Task: estimate the r2SCAN-D4//ωB97X-D3(BJ) result for the gas-phase dissociation YCl2(OEt) → YCl(OEt) + Cl (remark: not checked against measurements).
Answer: BDE(0 K) 5.28 eV

Q: What does ωB97M-V//ωB97X-D3(BJ) give for the gas-phase dissociation Sn(CH2Ph)Cl3 → SnCl3 + CH2Ph (remark: not checked against measurements)?
A: The BDE(0 K) is 2.42 eV.

Task: estimate the B2GP-PLYP-D3(BJ)//ωB97X-D3(BJ) result for the gas-phase dissociation SiH3(SMe) → SiH2(SMe) + H (remark: not checked against measurements).
Answer: BDE(0 K) 3.71 eV

Q: What does ωB97M-V//ωB97X-D3(BJ) give for the reaction Sb(CF3)3(g) → Sb(CF3)2(g) + CF3(g) (remark: not checked against measurements)?
A: The BDE(0 K) is 2.37 eV.

Q: What does ωB97M-V//ωB97X-D3(BJ) give for the gas-phase dissociation TeH(SMe) → TeH + SMe (remark: not checked against measurements)?
A: The BDE(0 K) is 2.01 eV.

Task: estimate the r2SCAN-D4//ωB97X-D3(BJ) result for the gas-phase dissociation CoCl2(NHMe2) → CoCl(NHMe2) + Cl (remark: not checked against measurements).
Answer: BDE(0 K) 3.77 eV

Task: estimate the r2SCAN-D4//ωB97X-D3(BJ) result for the gas-phase dissociation Ru(allyl)2(cod) → Ru(allyl)2 + cod (cod: 1,5-cyclooctadiene) (remark: not checked against measurements; a ground state's spin is unsure).
Answer: BDE(0 K) 2.41 eV

Q: What does PBE0-D3(BJ)//ωB97X-D3(BJ) give for the reaction CF2Br(g) → CF2(g) + Br(g) (remark: not checked against measurements)?
A: The BDE(0 K) is 1.73 eV.